formula  case  functional  remark  result
two-atom system of uncharged Si and Sn in free space  lowest-energy state found, with respect to the isolated atoms  scalar-relativistic ωB97M-V  not checked against measurements  energy relative to the separated atoms at R = 0.25 Å 7537.1 eV; energy relative to the separated atoms at R = 0.3 Å 5020.5 eV; energy relative to the separated atoms at R = 0.35 Å 3490.9 eV; energy relative to the separated atoms at R = 0.4 Å 2458.4 eV; energy relative to the separated atoms at R = 0.5 Å 1309.9 eV; energy relative to the separated atoms at R = 0.6 Å 767.6 eV
two-atom system of uncharged Cr and In in free space  lowest-energy state found, with respect to the isolated atoms  scalar-relativistic Hartree-Fock  not checked against measurements  energy relative to the separated atoms at R = 0.25 Å 11904.4 eV; energy relative to the separated atoms at R = 0.3 Å 7647.1 eV; energy relative to the separated atoms at R = 0.35 Å 5148.3 eV; energy relative to the separated atoms at R = 0.4 Å 3598.4 eV; energy relative to the separated atoms at R = 0.45 Å 2600.4 eV; energy relative to the separated atoms at R = 0.5 Å 1928.9 eV
two-atom system of uncharged Kr and Rh in free space  lowest-energy state found, with respect to the isolated atoms  scalar-relativistic MP2  not checked against measurements  energy relative to the separated atoms at R = 0.45 Å 3346.2 eV; energy relative to the separated atoms at R = 0.5 Å 2385.9 eV; energy relative to the separated atoms at R = 0.6 Å 1314.7 eV; energy relative to the separated atoms at R = 0.7 Å 786.4 eV; energy relative to the separated atoms at R = 0.8 Å 487.2 eV; energy relative to the separated atoms at R = 0.9 Å 301.8 eV
two-atom system of uncharged Se and Cs in free space  lowest-energy state found, with respect to the isolated atoms  scalar-relativistic LDA  not checked against measurements  energy relative to the separated atoms at R = 1.3 Å 71.06 eV; energy relative to the separated atoms at R = 1.4 Å 48.06 eV; energy relative to the separated atoms at R = 1.5 Å 32.25 eV; energy relative to the separated atoms at R = 1.6 Å 21.44 eV; energy relative to the separated atoms at R = 1.8 Å 8.899 eV; energy relative to the separated atoms at R = 2 Å 2.617 eV
two-atom system of uncharged Ni and Sn in free space  lowest-energy state found, with respect to the isolated atoms  scalar-relativistic PBE0  not checked against measurements  energy relative to the separated atoms at R = 0.7 Å 643.2 eV; energy relative to the separated atoms at R = 0.8 Å 393.6 eV; energy relative to the separated atoms at R = 0.9 Å 247.8 eV; energy relative to the separated atoms at R = 1 Å 157.0 eV; energy relative to the separated atoms at R = 1.1 Å 98.08 eV; energy relative to the separated atoms at R = 1.2 Å 61.11 eV
two-atom system of uncharged Os and Pt in free space  lowest-energy state found, with respect to the isolated atoms  scalar-relativistic r2SCAN  not checked against measurements  energy relative to the separated atoms at R = 0.45 Å 7775.2 eV; energy relative to the separated atoms at R = 0.5 Å 5431.6 eV; energy relative to the separated atoms at R = 0.6 Å 2768.3 eV; energy relative to the separated atoms at R = 0.7 Å 1524.6 eV; energy relative to the separated atoms at R = 0.8 Å 874.9 eV; energy relative to the separated atoms at R = 0.9 Å 515.7 eV
two-atom system of uncharged Cd and Hf in free space  lowest-energy state found, with respect to the isolated atoms  scalar-relativistic MP2  not checked against measurements; lacks spin-orbit coupling, which matters here  energy relative to the separated atoms at R = 1.1 Å 159.4 eV; energy relative to the separated atoms at R = 1.2 Å 103.8 eV; energy relative to the separated atoms at R = 1.3 Å 68.30 eV; energy relative to the separated atoms at R = 1.4 Å 45.39 eV; energy relative to the separated atoms at R = 1.5 Å 30.52 eV; energy relative to the separated atoms at R = 1.6 Å 20.77 eV
two-atom system of uncharged Ar and Ag in free space  lowest-energy state found, with respect to the isolated atoms  scalar-relativistic r2SCAN  not checked against measurements  energy relative to the separated atoms at R = 0.6 Å 887.8 eV; energy relative to the separated atoms at R = 0.7 Å 530.6 eV; energy relative to the separated atoms at R = 0.8 Å 314.3 eV; energy relative to the separated atoms at R = 0.9 Å 191.9 eV; energy relative to the separated atoms at R = 1 Å 121.7 eV; energy relative to the separated atoms at R = 1.1 Å 79.64 eV
an isolated pair of neutral Ir atoms  lowest electronic state found, relative to the separate atoms  scalar-relativistic Hartree-Fock  not checked against measurements  energy relative to the separated atoms at R = 1 Å 311.0 eV
an isolated pair of neutral F and Sr atoms  lowest electronic state found, relative to the separate atoms  scalar-relativistic MP2  not checked against measurements  energy relative to the separated atoms at R = 1.6 Å -2.175 eV; energy relative to the separated atoms at R = 1.8 Å -4.853 eV
an isolated pair of neutral N and In atoms  lowest electronic state found, relative to the separate atoms  scalar-relativistic MP2  not checked against measurements  energy relative to the separated atoms at R = 0.15 Å 11216.0 eV; energy relative to the separated atoms at R = 0.2 Å 6546.8 eV; energy relative to the separated atoms at R = 0.25 Å 4070.6 eV; energy relative to the separated atoms at R = 0.3 Å 2662.4 eV; energy relative to the separated atoms at R = 0.35 Å 1830.9 eV; energy relative to the separated atoms at R = 0.4 Å 1313.8 eV
two-atom system of uncharged I and Ba in free space  lowest-energy state found, with respect to the isolated atoms  scalar-relativistic ωB97M-V  not checked against measurements  energy relative to the separated atoms at R = 1.4 Å 86.62 eV; energy relative to the separated atoms at R = 1.5 Å 62.57 eV; energy relative to the separated atoms at R = 1.6 Å 45.70 eV; energy relative to the separated atoms at R = 1.8 Å 22.92 eV; energy relative to the separated atoms at R = 2 Å 10.28 eV; energy relative to the separated atoms at R = 2.2 Å 3.419 eV
two-atom system of uncharged Mg and Cd in free space  lowest-energy state found, with respect to the isolated atoms  scalar-relativistic ωB97M-V  not checked against measurements  energy relative to the separated atoms at R = 0.2 Å 10392.1 eV; energy relative to the separated atoms at R = 0.25 Å 6384.1 eV; energy relative to the separated atoms at R = 0.3 Å 4208.9 eV; energy relative to the separated atoms at R = 0.35 Å 2938.1 eV; energy relative to the separated atoms at R = 0.4 Å 2101.2 eV; energy relative to the separated atoms at R = 0.45 Å 1513.8 eV
an isolated pair of neutral C and Ga atoms  lowest electronic state found, relative to the separate atoms  scalar-relativistic r2SCAN  not checked against measurements  energy relative to the separated atoms at R = 0.125 Å 8949.0 eV; energy relative to the separated atoms at R = 0.15 Å 6460.7 eV; energy relative to the separated atoms at R = 0.2 Å 3660.7 eV; energy relative to the separated atoms at R = 0.25 Å 2270.6 eV; energy relative to the separated atoms at R = 0.3 Å 1517.3 eV; energy relative to the separated atoms at R = 0.35 Å 1067.4 eV
two-atom system of uncharged I and Au in free space  lowest-energy state found, with respect to the isolated atoms  scalar-relativistic MP2  not checked against measurements  energy relative to the separated atoms at R = 1 Å 351.7 eV; energy relative to the separated atoms at R = 1.1 Å 223.1 eV; energy relative to the separated atoms at R = 1.2 Å 141.6 eV; energy relative to the separated atoms at R = 1.3 Å 90.02 eV; energy relative to the separated atoms at R = 1.4 Å 57.06 eV; energy relative to the separated atoms at R = 1.5 Å 35.79 eV
two-atom system of uncharged Se and Hg in free space  lowest-energy state found, with respect to the isolated atoms  scalar-relativistic Hartree-Fock  not checked against measurements  energy relative to the separated atoms at R = 0.8 Å 600.9 eV; energy relative to the separated atoms at R = 0.9 Å 370.3 eV; energy relative to the separated atoms at R = 1 Å 229.6 eV; energy relative to the separated atoms at R = 1.1 Å 144.1 eV; energy relative to the separated atoms at R = 1.2 Å 91.83 eV; energy relative to the separated atoms at R = 1.3 Å 59.29 eV
two-atom system of uncharged He and B in free space  lowest-energy state found, with respect to the isolated atoms  scalar-relativistic PBE0  not checked against measurements  energy relative to the separated atoms at R = 1.2 Å 2.069 eV; energy relative to the separated atoms at R = 1.3 Å 1.596 eV; energy relative to the separated atoms at R = 1.4 Å 1.238 eV; energy relative to the separated atoms at R = 1.5 Å 0.956 eV; energy relative to the separated atoms at R = 1.6 Å 0.731 eV; energy relative to the separated atoms at R = 1.8 Å 0.413 eV
two-atom system of uncharged Al and Se in free space  lowest-energy state found, with respect to the isolated atoms  scalar-relativistic ωB97M-V  not checked against measurements  energy relative to the separated atoms at R = 0.5 Å 900.9 eV; energy relative to the separated atoms at R = 0.7 Å 300.7 eV; energy relative to the separated atoms at R = 0.8 Å 180.9 eV; energy relative to the separated atoms at R = 0.9 Å 114.4 eV; energy relative to the separated atoms at R = 1 Å 75.21 eV; energy relative to the separated atoms at R = 1.1 Å 50.35 eV
two-atom system of uncharged Co and In in free space  lowest-energy state found, with respect to the isolated atoms  scalar-relativistic PBE0  not checked against measurements  energy relative to the separated atoms at R = 2.2 Å -0.909 eV
two-atom system of uncharged Rh and Ag in free space  lowest-energy state found, with respect to the isolated atoms  scalar-relativistic r2SCAN  not checked against measurements  energy relative to the separated atoms at R = 0.8 Å 573.6 eV; energy relative to the separated atoms at R = 0.9 Å 344.4 eV; energy relative to the separated atoms at R = 1 Å 215.3 eV; energy relative to the separated atoms at R = 1.1 Å 138.3 eV; energy relative to the separated atoms at R = 1.2 Å 89.46 eV; energy relative to the separated atoms at R = 1.3 Å 57.69 eV
an isolated pair of neutral K and As atoms  lowest electronic state found, relative to the separate atoms  scalar-relativistic CCSD(T)  not checked against measurements  energy relative to the separated atoms at R = 0.4 Å 2247.7 eV; energy relative to the separated atoms at R = 0.45 Å 1648.5 eV; energy relative to the separated atoms at R = 0.5 Å 1189.0 eV; energy relative to the separated atoms at R = 0.6 Å 652.5 eV; energy relative to the separated atoms at R = 0.7 Å 393.7 eV; energy relative to the separated atoms at R = 0.8 Å 255.2 eV
two-atom system of uncharged Ru and Ba in free space  lowest-energy state found, with respect to the isolated atoms  scalar-relativistic Hartree-Fock  not checked against measurements  energy relative to the separated atoms at R = 0.8 Å 679.7 eV; energy relative to the separated atoms at R = 0.9 Å 434.7 eV; energy relative to the separated atoms at R = 1 Å 277.8 eV; energy relative to the separated atoms at R = 1.1 Å 175.8 eV; energy relative to the separated atoms at R = 1.2 Å 111.1 eV; energy relative to the separated atoms at R = 1.3 Å 70.50 eV
two-atom system of uncharged Ne and Au in free space  lowest-energy state found, with respect to the isolated atoms  scalar-relativistic r2SCAN  not checked against measurements  energy relative to the separated atoms at R = 2 Å 1.174 eV; energy relative to the separated atoms at R = 2.2 Å 0.542 eV; energy relative to the separated atoms at R = 2.4 Å 0.243 eV; energy relative to the separated atoms at R = 2.6 Å 0.098 eV; energy relative to the separated atoms at R = 2.8 Å 0.029 eV
two-atom system of uncharged Nb and Te in free space  lowest-energy state found, with respect to the isolated atoms  scalar-relativistic CCSD(T)  not checked against measurements  energy relative to the separated atoms at R = 0.8 Å 615.6 eV; energy relative to the separated atoms at R = 0.9 Å 387.1 eV; energy relative to the separated atoms at R = 1 Å 254.0 eV; energy relative to the separated atoms at R = 1.1 Å 170.5 eV; energy relative to the separated atoms at R = 1.2 Å 115.2 eV; energy relative to the separated atoms at R = 1.3 Å 78.09 eV